Simulation summary

When As on Ge's site next to As on Ge's site in rutile GeO2 (P42/mnm) (charge +1, spin 1/2, about C2v symmetry, nucleus: O with 2 As at 1.81 to 2.01 Å and 1 Ge at 1.95 Å, 2.01 Å from the atom with the most spin, mean of 2 alike) is calculated with HSE06 (remark: this charge is never the stable one), the p contribution to the site's PAW-sphere spin magnetisation is 0.069 electrons.

We ran rev-vdW-DF2 on the band of the symmetric Co-C stretch of CH bonded to two C and Co (one mode per cell) at the reacting site after the step CoCp(CO)2 → Co(C5H5)(CO)* + CO* on clean Mo(110) (1.1 nm² supercell) (remark: not checked against measurements; the product may have lower forms) and found that its infrared intensity per cell for polarization perpendicular to the surface is 0.8 km/mol.

We ran r2SCAN+rVV10 on a surface Rh atom (bonded to 9 Rh, and to C and Al of the adsorbate; 0.2 Å above the adsorbate-free surface's top heavy atom; one of 2 alike) beside the adsorbed product of the step AlMe3 → AlMe2* + Me* on bare Rh(111) (coverage 1.01 per nm²) (remark: the product may have lower forms) and found that its smallest bonded Rh–Rh distance is 2.63 Å, its largest bond length d(Rh–Rh) is 2.80 Å, its distance from surface Rh to the bonded C atom of the adsorbate is 2.12 Å and its distance from surface Rh to the bonded Al atom of the adsorbate is 2.48 Å.

We ran ωB97X-D3(BJ) on gaseous GaCl2(hfac)⁺ (doublet, cation of: dichloro(hexafluoroacetylacetonato)gallium) and found that its q_Hirshfeld(Ga) is 0.57 e, its Hirshfeld net atomic charge on each chlorine is -0.11 e, its summed Hirshfeld atomic charges of the hexafluoroacetylacetonato ligand is 0.64 e, its Ga Hirshfeld spin population is 0.01, its Hirshfeld atomic spin population of each Cl is 0.01 and its hfac Hirshfeld spin is 0.98.

When InGaZnO4 (space group R3m) doped with 1.4×10²¹ cm⁻³ V on 11.1% of the In sites (crystal with separate Ga and Zn layers, neutral dopants in a periodic supercell, undoped r2SCAN lattice parameters, Cs site symmetry, without SOC) is calculated with r²SCAN (remark: not checked against measurements; another form is close in energy, and other methods may prefer it; the relaxation didn't fully converge; other states lie between the host-like edges), the computed energy gap change due to doping, between the band edges of host character is 0.112 eV.

We ran GGA-PBEsol on the band of the Si-O stretch of OH bonded to Hf and Si (one mode per cell) at the reacting site before the step O-Hf(NEtMe)(OH)2* + H2O → O-Hf(OH)3* + HNEtMe (earlier: Hf(NEtMe)4 binds at O-H and loses NEtMe as HNEtMe, then H2O replaces the grafted group's NEtMe with OH, releasing HNEtMe (twice)) on α-cristobalite SiO2(101) slab bearing 4.9 single silanols (≡Si-OH) per square nanometer of surface (1.6 nm² supercell) (remark: not checked against measurements) and found that its infrared intensity per cell for polarization perpendicular to the surface is 70 km/mol.

When SiI3N(CH3)2(ads) → N(CH3)2(ads) + SiI3(ads) on Mo5Si3(110) with Si termination is calculated with rev-vdW-DF2 (remark: this method missed its lab check; the path may rise further; only an estimate, as no saddle converged), the activation energy (Ea) relative to the adsorbed reactant state is 0.03 eV and the ETS − E(gas-phase reactant) is -1.00 eV.

When a substitutional Ca impurity at the Ga site in monoclinic Ga2O3 (charge +1, spin 1, on the Ga site with 6 O at a mean 2.00 Å, about C1 symmetry, nucleus: Ca with 6 O at 2.16 to 2.31 Å, part of the defect, 2.31 Å from the atom with the most spin) is calculated with DD-PBE0 on HSE06 geometries, the ⁴³Ca quadrupolar coupling constant CQ is -3.37 MHz and the ∫(ρ↑ − ρ↓) dV over the atom's Voronoi cell is -0.002 electrons.

We ran DD-RSH-CAM on a substitutional vanadium impurity at the Si site in zinc-blende Ge0.5Si0.5 and found that its shortest V–Ge bond length, q = -1 is 2.45 Å and its vanadium displacement from the lattice site in the -1 charge state is 0.13 Å.

When a pair made of substitutional As and substitutional Te in Si-I (μ_tot(q = +2) = 1 μB, μ_tot(q = +1) = 0 μB) is calculated with HISS (remark: it has rearranged away from the named sites; the pair isn't bound at some charges; this method missed its lab check), the (2+/1+) defect level above the top of the valence band is 0.29 eV and the (2+/1+) defect level below the bottom of the conduction band is 1.13 eV.

When F atom transfer from adsorbed AlCl2F to the Al-terminated Ni2Al3(10-11) surface, leaving AlCl2* is calculated with rev-vdW-DF2, the length of the breaking Al-F bond in the transition state is 3.39 Å, the ν‡ (magnitude of the imaginary frequency, fixed slab) is 37 1/cm, the net atomic Bader charges summed over the adsorbate in the transition state is -1.64 e and the ZPE correction to Ea,fwd is -0.02 eV.

We ran RPBE//rev-vdW-DF2 on CH3C(CH)O* → CH3CCH* + O* on Ir(100) and found that its activation energy (Ea) relative to the adsorbed reactant state is 0.98 eV.

We ran harmonic transition-state theory on optB88-vdW//rev-vdW-DF2 on the transfer of one chlorine atom from NiCl2* to the surface, leaving NiCl*, on H-modified NiAl(110) (Al/Ni-terminated, 12.8 preadsorbed H/nm²) (0.94 nm² surface supercell) (remark: the same calculation in rev-vdW-DF2 missed its lab check on clean surfaces' barriers; the barrier may be too high, as the path starts above the reactants' lowest state; the saddle has no imaginary mode on a rigid slab; the layer rearranges into a higher form than its reference, and a lower one may exist) and found that its log10 of the reverse rate coefficient in s⁻¹ per surface site at 300 °C, for unit coverages of the reacting species is 8.4 and its log10 of the probability of reaction per impinging gas molecule at 300 °C, provided the layer does not block it is 0.0.

When gaseous AlMe2F (name: fluorodimethylaluminium) is calculated with G0W0@ωB97X-D3(BJ)//ωB97X-D3(BJ), the negative of the energy of occupied level 1 relative to vacuum, counted from the highest, degenerate levels grouped is 10.6 eV.

When Mn diffusion in bulk hcp Ru is calculated with GGA-PBEsol (remark: the same calculation in r2SCAN missed its lab check), the energy difference between substitutional Mn and the most stable state of Mn there is 0.00 eV and the energy of the Mn_Ru–v_Ru pair above the most favourable Mn configuration there is 3.13 eV.

We ran rev-vdW-DF2 on an ordered monolayer of the carboxylic acid C7H5F9O2 (R-COOH → RCOO* + H*, R = 1H,1H,2H,2H-perfluorohexyl, H* on a surface anion) on bare GaN(10-10) (remark: not checked against measurements; a small difference, which magnifies errors) and found that its grafting energy per additional molecule between grafting densities of 2.03 and 2.43 nm⁻² (negative = favourable) is -3.5 eV and its grafting energy per additional molecule between grafting densities of 2.43 and 3.04 nm⁻² (negative = favourable) is -4.2 eV.

When a C atom (bonded to 1 C at 1.47 Å and 3 Si at 1.70 to 1.97 Å; bonded to the added C; 5.5 Å into the 4H-SiC from the interface at the Si face (0001) of 4H-SiC) at interstitial C (charge -2; 6.6 Å into the 4H-SiC from the interface at the Si face (0001) of 4H-SiC) in a stack of SiO2 on the polar faces of 4H-SiC is calculated with PBEsol ΔSCF on HSE06 geometries (remark: atoms' shifts narrowly missed their lab check; one small model of the interface), the ΔEB(C 1s) relative to the same atom in the defect-free system is -2.35 eV, the ΔEB^initial(C 1s) vs. the same atom without the defect is -2.16 eV and the contribution of final-state screening to the carbon 1s XPS shift compared with the same atom without the defect is -0.19 eV.

We ran rev-vdW-DF2 on solid C7H21B3ClN5 (SMILES CN(C)B1N(C)B(Cl)N(C)B(N(C)C)N1C) (P21/c molecular crystal with 4 formula units in the primitive unit cell) and found that its mean bond length ⟨d(B–Cl)⟩ is 1.812 Å, its mean bond length ⟨d(B–N)⟩ is 1.446 Å, its minimum intermolecular B–H distance is 2.76 Å, its minimum intermolecular C–B distance is 3.46 Å and its minimum intermolecular C–H distance is 2.77 Å.

We ran HSE06 (relaxed in HSE06) on interstitial O in amorphous In-Ga-Zn-O with an In:Ga:Zn atomic ratio of 3:1:2 (mean over sites, Fermi level at the conduction band minimum, against ½O2) (remark: a learned potential made the glass; not checked against measurements, and a related check on crystals missed) and found that its E_form, charge state -2 is -0.64 eV.

When PtAl2 (Fm-3m) (fluorite-type structure, in shear on (110) along [1-10], other stresses relaxed) is calculated with RPBE, the true shear stress τ at γ = 1.4% is 0.42 GPa, the true shear stress τ at γ = 3.5% is 1.04 GPa, the true shear stress τ at γ = 7% is 2.09 GPa and the true shear stress τ at γ = 10.5% is 3.22 GPa.

We ran transition-state theory on r2SCAN+rVV10 on the reaction Si-H + HBr → Si-Br + H2 of one molecule with one Si-H bond in hydrogenated a-Si containing 10 atomic percent hydrogen (represented by H12Si108) (reacting bond 1.49 Å long, chosen for a low transition-state energy, attacked atom Si bonded to H (1.49 Å) and three Si (2.37, 2.42, 2.48 Å), leaving atom H bonded to 1 Si) (remark: not checked against measurements; a learned potential made the glass; other bonds change too; some cells of the glass have a lower form; may be several orders of magnitude too high; the highest of 3 saddles; a higher saddle may lie on the way; the gap nearly closes, so one determinant may be unreliable; no tunnelling or back reaction) and found that its log10 per-bond rate (s⁻¹, equilibrated with 1 bar of gas, 25 °C) is 1.0.

When a Si atom (bonded to 3 Si at 2.35 Å and 1 Ge at 2.39 Å; 2.4 Å from the defect's centre; 7.6 Å into the Si0.75Ge0.25 from the other interface) at interstitial H (charge -1; 7.8 Å into the Si0.75Ge0.25 from the interface) in a stack of commensurately grown Si0.75Ge0.25 on the (001) surface of silicon is calculated with HSE06 ΔSCF (remark: atoms' shifts narrowly missed their lab check; one small model of the interface; the frozen core made Si's shifts 12% too large in test molecules), the Si 2p binding energy minus its average over interior sites of the Si0.75Ge0.25 without the defect is -0.33 eV.

When the reaction Se-Se + HCl → Se-Cl + H-Se of one molecule with one Se-Se bond in GeSe2 with an amorphous structure (at one typical 2.35 Å bond, attacked Se bonded to 1 Se and 1 Ge, leaving Se bonded to 1 Se and 1 Ge at 99° to the bond) is calculated with PBE0-D3(BJ) on r2SCAN+rVV10 geometries (remark: barely checked against measurements; a learned potential made the glass; other bonds change too; probably about 0.2 eV too low, to judge by coupled cluster on molecules), the saddle-point energy (isolated molecule + pristine glass taken as zero) is 1.35 eV and the energy barrier relative to the most stable pre-reaction complex at the bond is 1.85 eV.

When Sb migration by the interstitial mechanism in monoclinic ZrO2 (P21/c) (path: the lowest for long-range travel within one plane, charge -1) is calculated with r²SCAN (remark: not checked against measurements), the migration energy is 1.67 eV.